Simulation summary

In2Ag5AuO4 [Pm] was studied in GGA-PBE (remark: doubtful: the cell and its end members may not have kept one structure), where its energy of mixing from InAu3O2 and InAg3O2 in the Pmma structure equals -14.08 meV/atom.